Relaxed structures from a DFT study of the reaction O2* → 2 O* on Ir(111) precovered with 1.9 (Cp) per nm²

They can include metastable forms and reference structures, such as a clean host or a free molecule. Learned potentials proposed many of the starting structures, and made any amorphous part.

A slab (C15H15Ir150), relaxed in rev-vdW-DF2 with the first 100 atoms held:
180
Lattice="13.643 0 0 -6.8215 11.8152 0 0 0 27.5" pbc="T T F"
Ir 1.364 0.788 6
Ir 4.093 0.788 6
Ir 6.821 0.788 6
Ir 9.55 0.788 6
Ir 12.279 0.788 6
Ir 0 3.151 6
Ir 2.729 3.151 6
Ir 5.457 3.151 6
Ir 8.186 3.151 6
Ir 10.914 3.151 6
Ir -1.364 5.514 6
Ir 1.364 5.514 6
Ir 4.093 5.514 6
Ir 6.822 5.514 6
Ir 9.55 5.514 6
Ir -2.729 7.877 6
Ir 0 7.877 6
Ir 2.729 7.877 6
Ir 5.457 7.877 6
Ir 8.186 7.877 6
Ir -4.093 10.24 6
Ir -1.364 10.24 6
Ir 1.364 10.24 6
Ir 4.093 10.24 6
Ir 6.822 10.24 6
Ir 0 0 8.228
Ir 2.729 0 8.228
Ir 5.457 0 8.228
Ir 8.186 0 8.228
Ir 10.914 0 8.228
Ir -1.364 2.363 8.228
Ir 1.364 2.363 8.228
Ir 4.093 2.363 8.228
Ir 6.822 2.363 8.228
Ir 9.55 2.363 8.228
Ir -2.729 4.726 8.228
Ir 0 4.726 8.228
Ir 2.729 4.726 8.228
Ir 5.457 4.726 8.228
Ir 8.186 4.726 8.228
Ir -4.093 7.089 8.228
Ir -1.364 7.089 8.228
Ir 1.364 7.089 8.228
Ir 4.093 7.089 8.228
Ir 6.821 7.089 8.228
Ir -5.457 9.452 8.228
Ir -2.729 9.452 8.228
Ir 0 9.452 8.228
Ir 2.729 9.452 8.228
Ir 5.457 9.452 8.228
Ir 0 1.575 10.456
Ir 2.729 1.575 10.456
Ir 5.457 1.575 10.456
Ir 8.186 1.575 10.456
Ir 10.914 1.575 10.456
Ir -1.364 3.938 10.456
Ir 1.364 3.938 10.456
Ir 4.093 3.938 10.456
Ir 6.822 3.938 10.456
Ir 9.55 3.938 10.456
Ir -2.729 6.301 10.456
Ir 0 6.301 10.456
Ir 2.729 6.301 10.456
Ir 5.457 6.301 10.456
Ir 8.186 6.301 10.456
Ir -4.093 8.665 10.456
Ir -1.364 8.665 10.456
Ir 1.364 8.665 10.456
Ir 4.093 8.665 10.456
Ir 6.821 8.665 10.456
Ir -5.457 11.027 10.456
Ir -2.729 11.027 10.456
Ir 0 11.027 10.456
Ir 2.729 11.027 10.456
Ir 5.457 11.027 10.456
Ir 1.364 0.788 12.684
Ir 4.093 0.788 12.684
Ir 6.821 0.788 12.684
Ir 9.55 0.788 12.684
Ir 12.279 0.788 12.684
Ir 0 3.151 12.684
Ir 2.729 3.151 12.684
Ir 5.457 3.151 12.684
Ir 8.186 3.151 12.684
Ir 10.914 3.151 12.684
Ir -1.364 5.514 12.684
Ir 1.364 5.514 12.684
Ir 4.093 5.514 12.684
Ir 6.822 5.514 12.684
Ir 9.55 5.514 12.684
Ir -2.729 7.877 12.684
Ir 0 7.877 12.684
Ir 2.729 7.877 12.684
Ir 5.457 7.877 12.684
Ir 8.186 7.877 12.684
Ir -4.093 10.24 12.684
Ir -1.364 10.24 12.684
Ir 1.364 10.24 12.684
Ir 4.093 10.24 12.684
Ir 6.822 10.24 12.684
Ir 0.005 -0.001 14.893
Ir 5.461 0.004 14.912
Ir 10.915 0.001 14.892
Ir -1.356 2.374 14.897
Ir 1.372 2.38 14.916
Ir 4.108 2.361 14.915
Ir 6.809 2.357 14.911
Ir 9.549 2.365 14.895
Ir -2.72 4.731 14.896
Ir 0.006 4.729 14.914
Ir 2.716 4.72 14.909
Ir 5.462 4.729 14.9
Ir 8.192 4.745 14.917
Ir -1.349 7.088 14.916
Ir 1.352 7.079 14.909
Ir 4.1 7.085 14.904
Ir 6.828 7.09 14.912
Ir 9.539 7.082 14.909
Ir 5.478 9.446 14.911
Ir 8.18 9.442 14.902
Ir -2.728 9.457 14.905
Ir 0.004 9.465 14.907
Ir 2.728 9.451 14.892
Ir -4.083 11.811 14.903
Ir 1.348 11.809 14.905
Ir 8.226 1.591 17.046
Ir -4.073 8.678 17.049
Ir -0.001 1.538 17.057
Ir 2.711 1.579 17.055
Ir 10.908 1.567 17.081
Ir -1.389 3.92 17.143
Ir 4.104 3.944 17.068
Ir 6.824 3.926 17.058
Ir 9.562 3.923 17.07
Ir -2.739 6.306 17.05
Ir 2.753 6.322 17.05
Ir 5.433 6.287 17.147
Ir -1.366 8.651 17.053
Ir 1.386 8.682 17.069
Ir 4.066 8.687 17.053
Ir -5.465 11.043 17.069
Ir 2.748 11.024 17.07
Ir 5.453 11.05 17.076
Ir -2.755 11.014 17.155
Ir 5.451 1.6 17.274
Ir 1.38 3.917 17.274
Ir -0.006 6.328 17.275
Ir 8.206 6.282 17.279
Ir 6.809 8.695 17.264
Ir 0.022 11.01 17.273
C -0.888 4.213 19.194
C 5.946 6.583 19.193
C -2.236 11.31 19.198
C 4.784 0.976 19.276
C 6.19 1.275 19.315
C 0.49 3.637 19.274
C 1.458 4.699 19.315
C -0.689 5.693 19.273
C 0.718 5.992 19.313
C 7.33 6.019 19.276
C 8.288 7.091 19.315
C 6.133 8.066 19.269
C 7.536 8.376 19.311
C -0.856 10.736 19.276
C 0.111 11.799 19.315
H 4.013 1.633 19.68
H 0.665 2.636 19.671
H 7.521 5.025 19.684
H -1.459 6.352 19.678
H 5.357 8.722 19.665
H 7.95 9.286 19.747
H -0.674 9.738 19.676
H 1.108 11.71 19.748
H 6.616 2.178 19.755
H -1.665 3.765 19.825
H 2.452 4.61 19.756
H 5.178 6.139 19.838
H 1.143 6.895 19.754
H 9.282 7.01 19.757
H -3.005 10.868 19.845
